Simulation summary

Q: What does r2SCAN give for a Br_{i} center in Mo3Si (space group #223) (minimum-energy Br site, neighbors: 1 Si and 3 Mo, with Si dislodged from host lattice sites)?
A: The vibrational energy ħω of Br in the fixed host (lowest of three modes) is 32 meV, the vibrational energy ħω of Br in the fixed host (middle of three modes) is 32 meV and the vibrational energy ħω of Br in the fixed host (highest of three modes) is 34 meV.